Simulation summary

SrLuAgS3 in C2/m by r2SCAN → conduction-band effective mass 0.44 m₀
monoclinic chlorine monofluoride (ClF) in P2_1/c by r²SCAN+rVV10 → conduction-band effective mass 0.90 m₀
orthorhombic CuMnVO4 in Cmcm by r²SCAN+U → conduction-band effective mass 8.80 m₀
hexagonal strontium monoxide (SrO) in P6_3/mmc by r2SCAN → conduction-band effective mass 0.42 m₀; vs measured: SrO (Fm-3m): electron mass = 0.77 m_e (polaron, Hall mobility)
monoclinic Rb2Ba3Cu2Sb2S10 in C2/m by r²SCAN+rVV10 → conduction-band effective mass 1.10 m₀
Gd2UO6 in Immm by r2SCAN → conduction-band effective mass 4.00 m₀
orthorhombic LiGaSnO4 in Imma by r2SCAN → conduction-band effective mass 0.35 m₀
rhombohedral KZn4As3 in R-3m by r2SCAN → conduction-band effective mass 0.13 m₀